Calculated properties

Calculations on a free-standing (110) film of 16 cation layers cut from polar orthorhombic (Pca21) Hf0.5Zr0.5O2 (polar axis c, Hf and Zr in alternate planes, bare) with r2SCAN+rVV10 (remark: not checked against measurements) yield an effective CN in cation plane 7, numbered from the surface inward and averaged over both faces of 6.8 and an effective CN in cation plane 8, numbered from the surface inward and averaged over both faces of 6.8.

With r2SCAN+rVV10, we obtain for a polar o-phase (Pca21) HfO2 (101) film with 8 layers of metal ions and vacuum on both sides (P along c, 2 F⁻ adsorbed on the P+ surface and 2 F substituting for O on the P− surface per 36 Å²) (remark: not checked against measurements; it may have no barrier to the lower form; only metastable) an effective coordination number in cation layer 7, counted from the positively polarized surface of 6.3 and an effective coordination number in cation layer 8, counted from the positively polarized surface of 4.8.